Computed values

Within ωB97X-D3(BJ), the vapor-phase ligand metathesis of HfI4 with BCl3 giving HfClI3 and BCl2I is found to have an entropy of the singlet transition state for step 1 of 2 relative to the separated reactants at 298 K and 1 bar of -160.5 J/(mol K) and a zero-point energy contribution to the transition-state enthalpy relative to the separated reactants (singlet pathway, step 1 of 2) of 0.4 kJ/mol.

the formation of IrH(O)(PF3)3 and N2 from IrH(PF3)3 and N2O by gas-phase O-atom transfer was studied in ωB97X-D3(BJ), where its TS entropy for step 1 of 2 at 298 K and 1 bar relative to the separated reactants, triplet path equals -138.5 J/(mol K) and its zero-point part of the transition-state enthalpy, triplet route, step 1 of 2, relative to infinitely separated reactants equals -3.3 kJ/mol.

the gas-phase ligand exchange Ru(Me-amd)2(CO)2 + BCl3 → Ru(Me-amd)Cl(CO)2 + BCl2N(C(CH3)(NCH3))(CH3) (Me-amd: N,N'-dimethylacetamidinate) was studied in ωB97X-D3(BJ), where its entropy of the singlet transition state for step 2 of 2 relative to the separated reactants at 298 K and 1 bar equals -214.8 J/(mol K) and its zero-point energy contribution to the transition-state enthalpy relative to the separated reactants (singlet pathway, step 2 of 2) equals 9.5 kJ/mol.

the gas-phase ligand exchange Ta(N(CH3)2)5 + SiH2Cl2 → TaH(N(CH3)2)4 + SiHCl2N(CH3)2 was studied in ωB97X-D3(BJ), where its entropy of the singlet transition state for step 1 of 2 relative to the separated reactants at 298 K and 1 bar equals -203.8 J/(mol K) and its zero-point energy contribution to the transition-state enthalpy relative to the separated reactants (singlet pathway, step 1 of 2) equals 10.3 kJ/mol.

the gas-phase ligand exchange ReF6 + TiCl4 → ReClF5 + TiCl3F was studied in ωB97X-D3(BJ), where its transition-state entropy at 298 K and 1 bar (relative to the separated reactants, doublet path, step 2 of 2) equals -173.8 J/(mol K) and its zero-point contribution to the transition-state enthalpy (relative to the separated reactants, doublet path, step 2 of 2) equals 7.3 kJ/mol.

the gas-phase oxidative addition Rh(MeCp) + CH4 → RhH(MeCp)(CH3) was studied in ωB97X-D3(BJ), where its entropy of the singlet transition state for step 2 of 2 relative to the separated reactants at 298 K and 1 bar equals -146.4 J/(mol K) and its zero-point energy contribution to the transition-state enthalpy relative to the separated reactants (singlet pathway, step 2 of 2) equals -2.4 kJ/mol.

the gas-phase silylation Ni(dmap)2 + SiH2Cl2 → Ni(SiHCl2)(dmap) + Hdmap (Hdmap: 1-dimethylamino-2-propanol, dmap: 1-dimethylamino-2-propoxide) was studied in ωB97X-D3(BJ), where its TS entropy for step 2 of 2 at 298 K and 1 bar relative to the separated reactants, triplet path equals -168.6 J/(mol K) and its zero-point part of the transition-state enthalpy, triplet route, step 2 of 2, relative to infinitely separated reactants equals 8.1 kJ/mol.

Within ωB97X-D3(BJ), the gas-phase ligand exchange CpMo(CO)2(allyl) + GeH4 → CpMo(CO)2H + GeH3CH2CHCH2 is found to have an entropy of the singlet transition state for step 2 of 2 relative to the separated reactants at 298 K and 1 bar of -146.0 J/(mol K) and a zero-point energy contribution to the transition-state enthalpy relative to the separated reactants (singlet pathway, step 2 of 2) of 3.8 kJ/mol.